{"compound": "clean W(110) surface", "system": "surface W atom (bonded to 10 W, and to O of the adsorbate; 0.1 Å above the adsorbate-free surface's top heavy atom) beside reacted CoCp(CO)2 (split into C6H5CoO (on W) and CO (on W)), surface concentration Γ = 0.88 nm⁻²", "method": "RPBE ΔSCF on r2SCAN+rVV10 geometries", "remark": "its lab check passed, but had no case like this; other products may be lower", "W 4f7/2 BE (vs. E_F, one-point calibration to experiment) [eV]": 31.40, "ΔE_B(W 4f7/2) relative to the substrate line [eV]": 0.00}
{"compound": "metal-insulator-metal structure with W(110) electrodes and an amorphous HfO2 dielectric", "system": "W atom (bonded to 10 W at 2.64 to 3.25 Å and 1 Hf at 2.70 Å; in the electrode's outer plane) in a stack", "method": "LAK ΔSCF on r2SCAN geometries", "remark": "atoms' shifts narrowly missed their lab check; one small model of the interface; the stack has a lower, rebuilt form", "W 4f7/2 BE (vs. E_F, calibrated to one measured line) [eV]": 30.54, "W 4f chemical shift from the mean binding energy in the electrode interior [eV]": -0.62}
{"compound": "clean Mo(110) surface", "system": "W atom (bonded to 6 F, and to Mo of the surface) of intact adsorbed WF6, surface concentration Γ = 0.89 nm⁻²", "method": "r2SCAN ΔSCF on r2SCAN+rVV10 geometries", "remark": "its lab check passed, but had no case like this; partly dissociated, with a bond stretched by over 18%; its calibration, in a metal, may not carry over; at best metastable, as a reacted form is lower; less sure for a transition metal in a compound", "W 4f7/2 BE (vs. E_F, one-point calibration to experiment) [eV]": 33.51}
{"compound": "β-Si3N4(0001) with 6.0 NH2 and 6.0 NH per nm²", "system": "W atom (in F5W; bonded to 5 F, and to N of the surface) of the adsorbed product of the step N-H* + WF6 → N-WF5* + HF, coverage 0.67 per nm²", "method": "PBEsol ΔSCF on r2SCAN+rVV10 geometries", "remark": "its lab check passed, but had no case like this; its calibration, in a metal, may not carry over; the product may have lower forms; less sure, as electrons probably drifted into a level that the hole pulls down; functionals disagree widely; less sure for a transition metal in a compound", "BE(W 4f7/2) relative to E_vac of the surface prior to adsorption (single-line experimental calibration) [eV]": 38.78}
{"compound": "W(001)/orthorhombic Hf0.5Zr0.5O2/W(001) stack", "system": "W atom (bonded to 13 W at 2.66 to 3.27 Å and 1 Zr at 3.58 Å; 1.5 Å into the electrode from the electrode's outer plane that the polarization points away from) in a stack", "method": "r2SCAN ΔSCF", "remark": "atoms' shifts narrowly missed their lab check; one small model of the interface", "W 4f7/2 BE (vs. E_F, calibrated to one measured line) [eV]": 31.01, "W 4f chemical shift from the mean binding energy in the electrode interior [eV]": 0.05}